DFT results

Formula & Space group & System & Theory & Remark & Result \\
\hline
hexagonal U2Zr & P6/mmm & - & PBEsol & - & density of electronic states g(E) within roughly 0.2 eV on either side of the Fermi level 1.977 states/eV per atom; average electron speed at the Fermi level 2.003 10⁵ m/s \\
monoclinic C26H16Te2 & P2/c & - & LDA & - & calculated min. direct gap 2.155 eV \\
InAl3PSb3 & Pmm2 & - & PBEsol & - & electron effective mass m* 0.10 mₑ \\
PtCo4Ni3 & Pmm2 & +1% biaxial strain in the (010) plane & HISS & doubtful: the cells may be in different spin or electronic states, so their differences needn't come from the stated change & density of electronic states g(E) within roughly 0.2 eV on either side of the Fermi level 0.293 states/eV per atom; electron spin polarization in an energy window around E_F -29.59 %; largest local magnetic moment (spin contribution) 2.262 Bohr magnetons \\
triclinic Ti2Ta2Ru2Co3Ni3 & P1 & - & MACE-MPA-0 (machine-learned potential) & - & E_form -0.3 eV/atom \\
orthorhombic V2Mn3Al & Cmmm & - & PET-OMat-S (machine-learned potential) & - & shear modulus (VRH average) 96.88 GPa; Hill Young's modulus E_H 235.7 GPa; Poisson's ratio (Voigt–Reuss–Hill average) 0.216; polycrystalline longitudinal elastic wave velocity v_l 6.354 km s⁻¹; isotropic aggregate V_S 3.822 km s⁻¹; Debye temperature from elastic constants 545.8 K \\
trigonal ZrMoSi2C4 & P3m1 & P3m1 order with 20% unlike pairs & HSE06 & - & calculated energy band gap 0.0 eV \\
monoclinic Sn5Se5S & Cm & - & WC & doubtful: it includes the strain energy of another functional's geometry & E_form -0.4 eV/atom \\
CdAg3 & P63/mmc & - & SevenNet-l3i5 (machine-learned potential) & - & atomic volume 19 Å³/atom \\
cubic Cs2PbHgCl6 & Fm-3m & - & TASK & - & electron effective mass m* 0.31 mₑ \\
orthorhombic WAs2 (tungsten diarsenide) & Cmc21 & -0.5% uniaxial strain along [001] & LDA & - & calculated energy band gap 0.0 eV \\
triclinic ordered KInAs0.75P0.25 & P1 & - & HSE06 & doubtful & electron effective mass m* 0.20 mₑ \\